Calculated properties

Hg-doped InAs (F-43m, 5.6×10²⁰ cm⁻³, 3.12% of In sites substituted), periodically arranged neutral impurities, cell dimensions from r2SCAN+rVV10 for the undoped crystal, no spin-orbit interaction / HSE06 on r2SCAN geometries (remark: not checked against measurements) / band velocity relative to the undoped band's (corrected for the array's band folding, at the Fermi surface): 1.01 / spectral weight kept by the unfolded band (at the Fermi surface): 89 % / share of the band on Hg (at the Fermi surface): 3.8 % / share of the band on the replaced atom before doping (at the Fermi surface): 0.8 %
Y-doped InP (F-43m, 6.1×10²⁰ cm⁻³, 3.12% of In sites substituted), periodically arranged neutral impurities, cell dimensions from r2SCAN+rVV10 for the undoped crystal, no spin-orbit interaction / r2SCAN (remark: not checked against measurements) / band velocity relative to the undoped band's (corrected for the array's band folding, conduction band, at the level that one electron per dopant would reach): 0.93 / spectral weight kept by the unfolded band (conduction band, at the level that one electron per dopant would reach): 91 % / share of the band on Y (conduction band, at the level that one electron per dopant would reach): 2.8 % / share of the band on the replaced atom before doping (conduction band, at the level that one electron per dopant would reach): 1.9 %
Si-doped Zn2SnO4 (P4122), 25% Si_Sn, 3.1×10²¹ cm⁻³, periodic dopants in charge state q = 0, undoped lattice parameters from r2SCAN, w/o SOC / LAK on r2SCAN geometries (remark: not checked against measurements) / band velocity relative to the undoped band's (corrected for the array's band folding, conduction band, at the level that one electron per dopant would reach): 0.99 / spectral weight kept by the unfolded band (conduction band, at the level that one electron per dopant would reach): 92 % / share of the band on Si (conduction band, at the level that one electron per dopant would reach): 1.4 % / share of the band on the replaced atom before doping (conduction band, at the level that one electron per dopant would reach): 5.7 %
Be-doped AlSb (F-43m, 5.4×10²⁰ cm⁻³, 3.12% of Al sites substituted), periodically arranged neutral impurities, cell dimensions from r2SCAN+rVV10 for the undoped crystal, no spin-orbit interaction / TASK on r2SCAN geometries (remark: not checked against measurements) / band velocity relative to the undoped band's (corrected for the array's band folding, at the Fermi surface): 1 / spectral weight kept by the unfolded band (at the Fermi surface): 98 % / share of the band on Be (at the Fermi surface): 0.7 % / share of the band on the replaced atom before doping (at the Fermi surface): 0.4 %
Zn2SnO4 (P4122) with Sb on 25% of the Sn sites (3.1×10²¹ cm⁻³), periodic array of neutral dopants, at the undoped r2SCAN lattice, no spin-orbit coupling / r2SCAN (remark: not checked against measurements) / band velocity relative to the undoped band's (corrected for the array's band folding, at the Fermi surface): 0.93 / spectral weight kept by the unfolded band (at the Fermi surface): 81 % / share of the band on Sb (at the Fermi surface): 21 % / share of the band on the replaced atom before doping (at the Fermi surface): 5.5 %
Zn2SnO4 (P4122) containing 7.7×10²⁰ cm⁻³ substitutional Zr on Sn sites (6.25% site fraction), periodic dopants in charge state q = 0, undoped lattice parameters from r2SCAN, w/o SOC / r2SCAN (remark: not checked against measurements) / band velocity relative to the undoped band's (corrected for the array's band folding, conduction band, at the level that one electron per dopant would reach): 0.99 / spectral weight kept by the unfolded band (conduction band, at the level that one electron per dopant would reach): 97 % / share of the band on Zr (conduction band, at the level that one electron per dopant would reach): 0.2 % / share of the band on the replaced atom before doping (conduction band, at the level that one electron per dopant would reach): 1.3 %
rutile GeO2:Ti (P42/mnm) with Ti_Ge on 4.17% of Ge sites, 1.5×10²¹ cm⁻³, periodic dopants in charge state q = 0, undoped lattice parameters from r2SCAN, w/o SOC / HSE06 on r2SCAN geometries (remark: not checked against measurements) / band velocity relative to the undoped band's (corrected for the array's band folding, conduction band, at the level that one electron per dopant would reach): 0.95 / spectral weight kept by the unfolded band (conduction band, at the level that one electron per dopant would reach): 94 % / share of the band on Ti (conduction band, at the level that one electron per dopant would reach): 1.4 % / share of the band on the replaced atom before doping (conduction band, at the level that one electron per dopant would reach): 2.4 %
GaAlAs2 (P-4m2) with Be on 6.25% of the Ga sites (6.8×10²⁰ cm⁻³), ordered alloy, periodic array of neutral dopants, at the undoped r2SCAN lattice, no spin-orbit coupling / HSE06 on r2SCAN geometries (remark: not checked against measurements) / band velocity relative to the undoped band's (corrected for the array's band folding, at the Fermi surface): 1 / spectral weight kept by the unfolded band (at the Fermi surface): 99 % / share of the band on Be (at the Fermi surface): 0.8 % / share of the band on the replaced atom before doping (at the Fermi surface): 0.9 %
Be-doped SiGe (F-43m, 6.25% of Ge sites substituted, 1.5×10²¹ cm⁻³), ordered alloy supercell, periodic charge-neutral doping, pristine r2SCAN lattice constants, SOC not included / TASK on r2SCAN geometries (remark: not checked against measurements) / band velocity relative to the undoped band's (corrected for the array's band folding, at the Fermi surface): 0.99 / spectral weight kept by the unfolded band (at the Fermi surface): 81 % / share of the band on Be (at the Fermi surface): 3.7 % / share of the band on the replaced atom before doping (at the Fermi surface): 3.8 %
2H-MoSe2 (space group P63/mmc) with Ge replacing 2.08% of the Se atoms (6.7×10²⁰ cm⁻³), neutral dopants periodically arranged in the layered bulk, cell fixed to the undoped r2SCAN+rVV10 one, spin-orbit interaction omitted / LAK on r2SCAN+rVV10 geometries (remark: not checked against measurements) / band velocity relative to the undoped band's (corrected for the array's band folding, valence band, at the level that one hole per dopant would reach): 0.78 / spectral weight kept by the unfolded band (valence band, at the level that one hole per dopant would reach): 69 % / share of the band on Ge (valence band, at the level that one hole per dopant would reach): 2.2 % / share of the band on the replaced atom before doping (valence band, at the level that one hole per dopant would reach): 0.5 %
Mg-doped AlP (F-43m, 3.8×10²⁰ cm⁻³, 1.56% of Al sites substituted), periodic dopants in charge state q = 0, undoped lattice parameters from r2SCAN, w/o SOC / LAK on r2SCAN geometries (remark: not checked against measurements) / band velocity relative to the undoped band's (corrected for the array's band folding, at the Fermi surface): 0.83 / spectral weight kept by the unfolded band (at the Fermi surface): 73 % / share of the band on Mg (at the Fermi surface): 1.2 % / share of the band on the replaced atom before doping (at the Fermi surface): 0.3 %
Se-doped BAs (F-43m, 6.25% of As sites substituted, 2.3×10²¹ cm⁻³), periodic dopants in charge state q = 0, undoped lattice parameters from r2SCAN, w/o SOC / TASK on r2SCAN geometries (remark: not checked against measurements) / band velocity relative to the undoped band's (corrected for the array's band folding, at the Fermi surface): 0.98 / spectral weight kept by the unfolded band (at the Fermi surface): 91 % / share of the band on Se (at the Fermi surface): 8.3 % / share of the band on the replaced atom before doping (at the Fermi surface): 3.5 %
C-doped InP (F-43m, 3.1×10²⁰ cm⁻³, 1.56% of In sites substituted), periodic charge-neutral dopants, lattice of the undoped crystal from vdW-corrected r2SCAN (rVV10), site point group 3m, no spin-orbit coupling / LAK on r2SCAN geometries (remark: not checked against measurements; another form is close in energy, and other methods may prefer it) / band velocity relative to the undoped band's (corrected for the array's band folding, conduction band, at the level that one electron per dopant would reach): 0.89 / spectral weight kept by the unfolded band (conduction band, at the level that one electron per dopant would reach): 61 % / share of the band on C (conduction band, at the level that one electron per dopant would reach): 0.6 % / share of the band on the replaced atom before doping (conduction band, at the level that one electron per dopant would reach): 1.0 %
MgZnO2:Ga (Pmc2₁, No. 26) with Ga substituting for 3.12% of the Zn (6.6×10²⁰ cm⁻³), ordered alloy supercell, periodic charge-neutral doping, pristine r2SCAN lattice constants, SOC not included / r2SCAN (remark: not checked against measurements) / band velocity relative to the undoped band's (corrected for the array's band folding, at the Fermi surface): 1 / spectral weight kept by the unfolded band (at the Fermi surface): 98 % / share of the band on Ga (at the Fermi surface): 2.3 % / share of the band on the replaced atom before doping (at the Fermi surface): 1.0 %
C-substituted InN (P63mc, In-site dopant fraction 1.39%, dopant density 4.5×10²⁰ cm⁻³), neutral dopant superlattice, lattice fixed at the undoped r2SCAN value, C_s site, without SOC / LAK on r2SCAN geometries (remark: not checked against measurements) / band velocity relative to the undoped band's (corrected for the array's band folding, at the Fermi surface): 0.97 / spectral weight kept by the unfolded band (at the Fermi surface): 91 % / share of the band on C (at the Fermi surface): 0.5 % / share of the band on the replaced atom before doping (at the Fermi surface): 0.6 %
Be-doped AlSb (F-43m, 2.7×10²⁰ cm⁻³, 1.56% of Al sites substituted), periodically arranged neutral impurities, cell dimensions from r2SCAN+rVV10 for the undoped crystal, no spin-orbit interaction / TASK on r2SCAN geometries (remark: not checked against measurements) / band velocity relative to the undoped band's (corrected for the array's band folding, at the Fermi surface): 0.99 / spectral weight kept by the unfolded band (at the Fermi surface): 97 % / share of the band on Be (at the Fermi surface): 0.5 % / share of the band on the replaced atom before doping (at the Fermi surface): 0.2 %
R3m γ-InSe with 3.12% Cl_Se (Cl concentration 5.3×10²⁰ cm⁻³), bulk layered solid, neutral supercell doping, In-bonded site (3 neighbors) in the +z half of its layer, frozen undoped r2SCAN+rVV10 lattice, scalar-relativistic (no SOC) / TASK on r2SCAN+rVV10 geometries (remark: not checked against measurements) / band velocity relative to the undoped band's (corrected for the array's band folding, at the Fermi surface): 0.92 / spectral weight kept by the unfolded band (at the Fermi surface): 88 % / share of the band on Cl (at the Fermi surface): 3.5 % / share of the band on the replaced atom before doping (at the Fermi surface): 1.1 %
α-Ga2O3 (R-3c) with a 6.25% Mo fraction on the Ga sublattice (2.6×10²¹ cm⁻³), periodic dopants in charge state q = 0, undoped lattice parameters from r2SCAN, w/o SOC / LAK on r2SCAN geometries (remark: not checked against measurements) / band velocity relative to the undoped band's (corrected for the array's band folding, conduction band, at the level that one electron per dopant would reach): 0.83 / spectral weight kept by the unfolded band (conduction band, at the level that one electron per dopant would reach): 75 % / share of the band on Mo (conduction band, at the level that one electron per dopant would reach): 14 % / share of the band on the replaced atom before doping (conduction band, at the level that one electron per dopant would reach): 3.3 %
Li-doped ZnTe (F-43m, 2.8×10²⁰ cm⁻³, 1.56% of Zn sites substituted), periodically arranged neutral impurities, cell dimensions from r2SCAN+rVV10 for the undoped crystal, no spin-orbit interaction / TASK on r2SCAN geometries (remark: not checked against measurements) / band velocity relative to the undoped band's (corrected for the array's band folding, at the Fermi surface): 0.97 / spectral weight kept by the unfolded band (at the Fermi surface): 96 % / share of the band on Li (at the Fermi surface): 0.2 % / share of the band on the replaced atom before doping (at the Fermi surface): 0.3 %
MgZnO2:Al (Pmc2₁, No. 26) with Al substituting for 3.12% of the Mg (6.6×10²⁰ cm⁻³), ordered alloy supercell, periodic charge-neutral doping, pristine r2SCAN lattice constants, SOC not included / r2SCAN (remark: not checked against measurements) / band velocity relative to the undoped band's (corrected for the array's band folding, at the Fermi surface): 1 / spectral weight kept by the unfolded band (at the Fermi surface): 99 % / share of the band on Al (at the Fermi surface): 0.6 % / share of the band on the replaced atom before doping (at the Fermi surface): 0.3 %
heavily antimony-doped GaN (P63mc, 6.25% of the nitrogen replaced, 2.7×10²¹ dopant atoms/cm³), periodic dopants in charge state q = 0, undoped lattice parameters from r2SCAN, w/o SOC / TASK on r2SCAN geometries (remark: not checked against measurements) / band velocity relative to the undoped band's (corrected for the array's band folding, conduction band, at the level that one electron per dopant would reach): 0.93 / spectral weight kept by the unfolded band (conduction band, at the level that one electron per dopant would reach): 51 % / share of the band on Sb (conduction band, at the level that one electron per dopant would reach): 0.6 % / share of the band on the replaced atom before doping (conduction band, at the level that one electron per dopant would reach): 4.0 %
2H-MoTe2 (P63/mmc) with Si on 2.08% of the Te sites (5.4×10²⁰ cm⁻³), bulk layered crystal, periodic array of neutral dopants, at the undoped r2SCAN+rVV10 lattice, no spin-orbit coupling / r2SCAN on r2SCAN+rVV10 geometries (remark: not checked against measurements) / band velocity relative to the undoped band's (corrected for the array's band folding, valence band, at the level that one hole per dopant would reach): 0.76 / spectral weight kept by the unfolded band (valence band, at the level that one hole per dopant would reach): 80 % / share of the band on Si (valence band, at the level that one hole per dopant would reach): 0.4 % / share of the band on the replaced atom before doping (valence band, at the level that one hole per dopant would reach): 0.6 %
InGaZnO4 (R3m) with V on 11.1% of the Ga sites (1.4×10²¹ cm⁻³), crystal with Ga and Zn in separate layers, periodic array of neutral dopants, at the undoped r2SCAN lattice, site symmetry m, no spin-orbit coupling / HSE06 on r2SCAN geometries (remark: not checked against measurements; another form is close in energy, and other methods may prefer it) / band velocity relative to the undoped band's (corrected for the array's band folding, conduction band, at the level that one electron per dopant would reach): 0.97 / spectral weight kept by the unfolded band (conduction band, at the level that one electron per dopant would reach): 95 % / share of the band on V (conduction band, at the level that one electron per dopant would reach): 2.4 % / share of the band on the replaced atom before doping (conduction band, at the level that one electron per dopant would reach): 1.8 %
BP (F-43m) with Si on 3.12% of the P sites (1.3×10²¹ cm⁻³), periodic array of neutral dopants, at the undoped r2SCAN lattice, no spin-orbit coupling / HSE06 on r2SCAN geometries (remark: not checked against measurements) / band velocity relative to the undoped band's (corrected for the array's band folding, at the Fermi surface): 0.98 / spectral weight kept by the unfolded band (at the Fermi surface): 90 % / share of the band on Si (at the Fermi surface): 4.5 % / share of the band on the replaced atom before doping (at the Fermi surface): 1.8 %
MgZnO2 in space group Pmc2₁ doped to 2.6×10²¹ cm⁻³ with Ge on the Mg sublattice (12.5% of sites), ordered alloy supercell, periodic charge-neutral doping, pristine r2SCAN lattice constants, SOC not included / r2SCAN (remark: not checked against measurements; the host is distorted throughout the cell) / band velocity relative to the undoped band's (corrected for the array's band folding, conduction band, at the level that one electron per dopant would reach): 0.77 / spectral weight kept by the unfolded band (conduction band, at the level that one electron per dopant would reach): 77 % / share of the band on Ge (conduction band, at the level that one electron per dopant would reach): 7.7 % / share of the band on the replaced atom before doping (conduction band, at the level that one electron per dopant would reach): 1.0 %
β-Ga2O3 (C2/m) with Ta on 4.17% of the Ga sites (1.6×10²¹ cm⁻³), periodic array of neutral dopants, site beside 6 O, at the undoped r2SCAN lattice, site symmetry m, no spin-orbit coupling / LAK on r2SCAN geometries (remark: not checked against measurements) / band velocity relative to the undoped band's (corrected for the array's band folding, at the Fermi surface): 0.96 / spectral weight kept by the unfolded band (at the Fermi surface): 95 % / share of the band on Ta (at the Fermi surface): 2.4 % / share of the band on the replaced atom before doping (at the Fermi surface): 2.1 %
BP (F-43m) with Si on 6.25% of the B sites (2.7×10²¹ cm⁻³), periodic array of neutral dopants, at the undoped r2SCAN lattice, no spin-orbit coupling / TASK on r2SCAN geometries (remark: not checked against measurements) / band velocity relative to the undoped band's (corrected for the array's band folding, at the Fermi surface): 0.99 / spectral weight kept by the unfolded band (at the Fermi surface): 98 % / share of the band on Si (at the Fermi surface): 5.4 % / share of the band on the replaced atom before doping (at the Fermi surface): 2.3 %
P-doped CdTe (F-43m, 4.5×10²⁰ cm⁻³, 3.12% of Te sites substituted), periodically arranged neutral impurities, cell dimensions from r2SCAN+rVV10 for the undoped crystal, no spin-orbit interaction / r2SCAN (remark: not checked against measurements) / band velocity relative to the undoped band's (corrected for the array's band folding, at the Fermi surface): 0.98 / spectral weight kept by the unfolded band (at the Fermi surface): 94 % / share of the band on P (at the Fermi surface): 4.6 % / share of the band on the replaced atom before doping (at the Fermi surface): 2.6 %
Ge-doped GaP (F-43m, 6.25% of P sites substituted, 1.5×10²¹ cm⁻³), periodic dopants in charge state q = 0, undoped lattice parameters from r2SCAN, w/o SOC / LAK on r2SCAN geometries (remark: not checked against measurements; the mass is rough, as the band is strongly mixed) / band velocity relative to the undoped band's (corrected for the array's band folding, at the Fermi surface): 1.02
Ge-doped GaSb (F-43m, 5.5×10²⁰ cm⁻³, 3.12% of Sb sites substituted), periodically arranged neutral impurities, cell dimensions from r2SCAN+rVV10 for the undoped crystal, no spin-orbit interaction / LAK on r2SCAN geometries (remark: not checked against measurements) / band velocity relative to the undoped band's (corrected for the array's band folding, at the Fermi surface): 1 / spectral weight kept by the unfolded band (at the Fermi surface): 99 % / share of the band on Ge (at the Fermi surface): 2.4 % / share of the band on the replaced atom before doping (at the Fermi surface): 2.4 %
ZnTe (F-43m) with Li on 6.25% of the Zn sites (1.1×10²¹ cm⁻³), periodic array of neutral dopants, at the undoped r2SCAN+rVV10 lattice, no spin-orbit coupling / r2SCAN (remark: not checked against measurements) / band velocity relative to the undoped band's (corrected for the array's band folding, at the Fermi surface): 0.94 / spectral weight kept by the unfolded band (at the Fermi surface): 93 % / share of the band on Li (at the Fermi surface): 0.8 % / share of the band on the replaced atom before doping (at the Fermi surface): 1.1 %
R3m γ-InSe with 2% Cd_In (Cd concentration 3.4×10²⁰ cm⁻³), bulk vdW solid, neutral dopant array, site coordinated by 3 Se plus 1 In in the upper half of the layer (z), undoped-host lattice parameters from r2SCAN+rVV10, site point group 3m, SOC off / TASK on r2SCAN+rVV10 geometries (remark: not checked against measurements; another form is close in energy, and other methods may prefer it) / band velocity relative to the undoped band's (corrected for the array's band folding, at the Fermi surface): 0.98 / spectral weight kept by the unfolded band (at the Fermi surface): 88 % / share of the band on Cd (at the Fermi surface): 2.8 % / share of the band on the replaced atom before doping (at the Fermi surface): 0.5 %